At the CCSD(T)//ωB97X-D3(BJ) level, the gas-phase silylation SiH2Cl2 + SiH4 → SiH3SiH2Cl + HCl (remark: not checked against measurements) shows an activation enthalpy at 298 K (from separated reactants, singlet path) of 242.7 kJ/mol. At the ωB97M-V level, the gas-phase reaction Co(Me-amd)2 → CoH(Me-amd) + CH3NC(CH3)NCH2 (Me-amd: N,N'-dimethylacetamidinate) (remark: this method missed its lab check on main-group barriers; the saddle lies below the separated products; a ground state's spin is unsure; a bond opens before this saddle, over an unknown barrier) shows an activation enthalpy at 298 K (one step) of 165.0 kJ/mol and an activation entropy at 298 K and 1 bar (one step) of -16 J/(mol K). At the PBE0-D3(BJ)//ωB97X-D3(BJ) level, NbF5 + CH3OH → Nb(CH3O)F4 + HF (gas-phase protonolysis) (remark: the same calculation in ωB97M-V missed its lab check on activation energies; the saddle lies below the separated products) shows an activation enthalpy at 298 K (from separated reactants, singlet path) of -3.3 kJ/mol. At the ωB97M-V//ωB97X-D3(BJ) (ωB97X-V for some structures) level, the gas-phase oxidative addition Ru(C6H6) + NH3 → RuH(C6H6)(NH2) (remark: this method missed its lab check on activation energies) shows an activation enthalpy at 298 K (from separated reactants, triplet path) of 19.4 kJ/mol.